Calculated properties

L21 Zr2TiAl(111), terminated by half a plane of Al, with Zr beneath by r2SCAN meta-GGA → sphere-integrated magnetic moment of the topmost titanium atoms 1.48 μB
HgCd2Te2Se (Cmc21), F incorporated on the Te sublattice, in the growth environment that most promotes this defect by r²SCAN+rVV10 with HSE06 band edges → E_f(q = +1, EF = E_VBM) 0.68 eV, E_f(q = -1, EF = E_VBM) 2.27 eV
Cs2PtC2 (P-3m1), missing C atom by r²SCAN with HSE06 band edges → spectral width of the emission at room temperature (e⁻ capture, initial q = +1) 0.27 eV
C8H6CdCl2N4 (Cmcm) by r²SCAN+rVV10 → monolayer thickness excluding van der Waals radii 4.84 Å, stacking period per layer in the parent crystal 5.78 Å, min. interlayer contact length 2.17 Å